Crystal	Symmetry	Method	Remark	Energy of mixing from Ge2Sb2Se5 and Ge2Sb2S5 in the Cm structure [meV/atom]
Ge$_{2}$Sb$_{2}$Se$_{3}$S$_{2}$	Cm	r²SCAN+rVV10	doubtful: it includes the strain energy of another functional's geometry	6.033